DFT results

Formula, Symmetry, System, Method, Remark, Result
F-43m phase of GaAs with C-for-As substitution at 6.25% of the As positions (doping level 1.4×10²¹ cm⁻³), -, "periodic array of neutral dopants, at the undoped r2SCAN lattice, no spin-orbit coupling", TASK on r²SCAN geometries, the same calculation in HSE06 missed its lab check, rise of the absorption edge (undoped host with as many holes in rigid bands) 0.637 eV; optical effective mass (undoped host with as many holes in rigid bands) 0.425 m_e; unscreened plasma energy (undoped host with as many holes in rigid bands) 2.11 eV
CH3CHCH2 adsorbed on Ni-terminated δ-Ni2Si(100) (axes b < a < c), -, -, r²SCAN+rVV10//rev-vdW-DF2, the same calculation in rev-vdW-DF2 missed its lab check on binding energies, harmonic free energy of adsorption at 10 Pa (200 °C) -0.27 eV; harmonic free energy of adsorption at 10 Pa (300 °C) -0.02 eV; harmonic free energy of adsorption at 10 Pa (400 °C) 0.23 eV
gaseous CF2=C=CF2, -, name: tetrafluoroallene, binary-encounter-Bethe (BEB) theory on Hartree-Fock orbitals with an ωB97M-V threshold, -, peak total electron-impact ionization cross section 8.26 Å²
OH-terminated amorphous SiO₂ (4.1 OH nm⁻²), -, "reaction [C4H7O2]* + HfCl4 → Cl* + [C4H7O2]HfCl3 at a full inhibitor layer of butanoic acid (bound by nPrCOOH + OH* → C4H7O2* + H2O; 3.4 per nm²), less one molecule per cell,, 1.45 nm² cell", r²SCAN+rVV10, not checked against measurements; one patch of a glass that a learned potential made; the slab has a lower form, reaction energy (from the separated reactants to the adsorbed products) -0.32 eV
bare RuAl(110) surface, -, "Cl atom (bonded to Al and 2 Ru of the surface; one of 2 alike) of reacted WCl6 (split into Cl4W (on Al and Ru) and 2 × Cl (on Al and Ru)), coverage 1.00 per nm²", r²SCAN ΔSCF on r²SCAN+rVV10 geometries, "its lab check passed, but had no case like this; other products may be lower", "core-level Cl 2p3/2 binding energy (from the Fermi level, calibrated to one measured line) 198.78 eV"
Br + Rb system (two neutral atoms in free space), -, "lowest electronic state found, relative to the separate atoms", scalar-relativistic LDA, not checked against measurements, interaction energy (2.2 Å apart) -1.671 eV; interaction energy (2.4 Å apart) -3.302 eV
"(Al, F) co-doped rutile TiO₂ with 1 Al replacing Ti and 1 F replacing O in 8 formula units", -, "lowest arrangement found, (110) film clamped to the lattice of RuO2, space group Cm, the ideal rutile cell's axes a ≤ b", PBEsol on r²SCAN+rVV10 geometries, not checked against measurements, mean Born effective charge of O along a -2.92 e; mean Born effective charge of O along b -2.92 e; mean Born effective charge of O along c -3.19 e; mean Born effective charge of F along a -1.63 e; mean Born effective charge of F along b -1.63 e; mean Born effective charge of F along c -1.61 e
gaseous Cu(O2CH), -, name: (formato)copper, ωB97M-V without VV10//ωB97X-D3(BJ), not checked against measurements, mean static electronic polarizability 5.69 Å³
gas-phase reaction NbF5 + SiH4 → NbHF4 + SiH3F, -, -, transition-state theory on ωB97M-V//PBE0-D3(BJ), not checked against measurements, log10 of the rate per molecule in s⁻¹ under 100 Pa of the co-reactant (200 °C) -5.3; log10 of the rate per molecule in s⁻¹ under 100 Pa of the co-reactant (300 °C) -3.8; log10 of the rate per molecule in s⁻¹ under 100 Pa of the co-reactant (400 °C) -2.8
the gas-phase dissociation Mo(OMe)⁻ → Mo⁻ + OCH3, -, -, ωB97M-V//ωB97X-D3(BJ), not checked against measurements, dissociation energy at 0 K 3.13 eV
amorphous In-Ga-Zn-O (In:Ga:Zn = 1:1:2), -, "In atom (bonded to 6 O at 2.12 to 2.28 Å), defect-free, quenched sample 2", r²SCAN, "such values missed their lab check, which had only other elements; a learned potential made the glass; the sign means little, as η is near 1", quadrupole coupling C_Q of ¹¹⁵In 135 MHz; field-gradient asymmetry η 1
monoclinic HfO₂, -, "Hf self-interstitial (Hfᵢ), net spin 0 μB at charge +2 and 1 μB at charge +1", r²SCAN, a lower electronic state was found; such energies were too low in their lab check, vertical emission energy if radiative (electron capture at charge +2) 0.37 eV; vertical photoionization energy (electron release from charge +1) 1.90 eV
interface-adjacent H interstitial in the Al₂O₃/GaN(0001) heterostructure, -, "3.5 Å into the GaN from interface 2, the N face, (000-1), of GaN against Al2O3, bonded to 1 N at charge +1, bonded to 3 Ga at charge -1", HISS, "one site in one model; a metastable level in HSE06; the H stays a proton, with its electrons on the stack's own atoms; its depth differs with its charge; the same calculation in HSE06 missed its lab check", transition level above valence band of GaN (0/-1) 2.26 eV
protolysis reaction MoCl₄(g) + (CH₃)₃CNH₂(g) → Mo((CH₃)₃CNH)Cl₃(g) + HCl(g), -, -, ωB97X-D3(BJ), -, reaction entropy at 298 K and 1 bar -15.2 J/(mol K); zero-point contribution to the reaction enthalpy -12.6 kJ/mol
gaseous CdS, -, name: cadmium monosulfide, ωB97M-V//ωB97X-D3(BJ), -, S 3p share of the orbital emptied by vertical ionization 96 %; root-mean-square radius of the orbital emptied by vertical ionization 1.4 Å
reaction Ir(cod)(Cp)* → Ir(Cp)* + cod* on Ir(111), -, "cod: 1,5-cyclooctadiene", harmonic transition-state theory on RPBE//rev-vdW-DF2, "DFT didn't follow the whole path; the reactant is unbound in this method, so this means little", log10 of the forward rate constant in s⁻¹ (200 °C) -8.7; log10 of the forward rate constant in s⁻¹ (300 °C) -4.8; log10 of the forward rate constant in s⁻¹ (400 °C) -2.0
the reaction CoCl2* + SiH3* → CoCl* + SiH3Cl* on Co/Si-terminated CoSi(100), -, -, harmonic transition-state theory on r²SCAN+rVV10//rev-vdW-DF2, the same calculation in rev-vdW-DF2 missed its lab check on barriers; the energy of spin polarization is rev-vdW-DF2's; the slab's lower magnetic state isn't used, "log10 of the forward rate constant in s⁻¹ (200 °C, per site at unit coverages) 1.2; log10 of the forward rate constant in s⁻¹ (300 °C, per site at unit coverages) 3.3; log10 of the forward rate constant in s⁻¹ (400 °C, per site at unit coverages) 4.8; log10 of the backward rate constant in s⁻¹ (300 °C, per site at unit coverages) 9.5"
amorphous In-Ga-Zn oxide (In:Ga:Zn = 3:1:1), -, "O atom (of a hydroxyl; neighbours In at 2.13 Å (which has 6 O), In at 2.18 Å (6 O), In at 2.25 Å (6 O); H at 0.975 Å; 0.98 Å from the defect) at interstitial H (charge +1; as a hydroxyl; nearest metals In at 2.4 Å, In at 2.5 Å, In at 2.6 Å, Ga at 3.1 Å and In at 3.1 Å)", r²SCAN, such values missed their lab check; a learned potential made the glass, quadrupole coupling C_Q of ¹⁷O -5.61 MHz; field-gradient asymmetry η 0.14
SiHCl₃ + SiH₂Cl₂ → SiCl₄ + SiH₃Cl (gas-phase ligand exchange), -, -, ωB97X-D3(BJ), -, Si-Cl distance (new bond in the first product) 2.02 Å; Si-Cl Mayer bond order (new bond in the first product) 1.25; Hirshfeld charge on the Si in the first product 0.34 e; Si-H distance (new bond in the second product) 1.48 Å; Si-H Mayer bond order (new bond in the second product) 0.95; Hirshfeld charge on the Si in the second product 0.34 e
"t-Hf₀.₅Zr₀.₅O₂ (001) slab in vacuum (P42/nmc, 6 cation layers)", -, "indexed on a 3.6 × 3.6 × 5.2 Å cell, Hf and Zr in alternate planes, with 3 H2O taken up on each face per 26 Å² cell", r²SCAN on r²SCAN+rVV10 geometries, "not checked against measurements; the film left that phase as it relaxed, and what it became depends on the search; some molecules are loosely bound and turn easily; sensitive to the arrangement of H", magnitude of the difference between its faces' vacuum levels 0.00 eV
amorphous HfAl₂O₅ network, -, "reaction Al-O + NH3 → Al-NH2 + H-O of one molecule with one Al-O bond, at one 1.8 Å bond picked for a low transition state, with the attacked Al bonded to 4 O, and the leaving O to 3 Al at angles of 120° and 131° to the bond", rev-vdW-DF2 on r²SCAN+rVV10 geometries, not checked against measurements; a learned potential made the glass; other bonds change too; the search is unsure in glasses with a metal; includes a lasting rearrangement of the glass, energy of the molecule beside the bond before it reacts (relative to the free gas and the empty glass) 0.57 eV
Hf(CH₃O)₄ + Si₂H₆ → HfH(CH₃O)₃ + CH₃OSiH₂SiH₃ (gas-phase ligand exchange), -, -, CCSD(T)//ωB97X-D3(BJ), not checked against measurements, reaction enthalpy at 298 K 83.8 kJ/mol
Al, #225, "Ti-N pair (Ti on Al's site and interstitial N), 108-site supercell, 1.92 Å apart, sharing 3 host neighbours, N beside 3 Al", RPBE on rescaled r²SCAN geometries, "not checked against measurements; takes r2SCAN's k-mesh correction, which is too large for this functional; the interaction reaches far, so further shells and periodic images may matter", binding energy (positive if they attract) -0.120 eV
amorphous form of In₂O₃, -, "O atom (bonded to 4 In; 3.25 Å from the defect) at an O vacancy holding two H (charge 0; as two H on metals; the missing O was bonded to 4 In; nearest metals In at 2.0 Å, In at 2.2 Å, In at 2.3 Å, In at 2.6 Å and In at 3.7 Å)", r²SCAN, not checked against measurements; a learned potential made the glass; with the core hole its sign may differ, initial-state O 1s binding-energy shift (relative to its element's mean in the defect-free film) 0.09 eV; initial-state O 1s binding-energy shift (relative to the same atom without the defect) 0.06 eV